Computed values

| compound | space group | theory | reflectivity (450 nm) [%] | reflectivity (550 nm) [%] | reflectivity (633 nm) [%] | reflectivity (650 nm) [%] |
|---|---|---|---|---|---|---|
| Mo2Ta3B6 | Cmmm | r2SCAN meta-GGA | 46 | 55 | 57 | 58 |
| In3HgBa | I4mm | r2SCAN meta-GGA | 62 | 57 | 57 | 58 |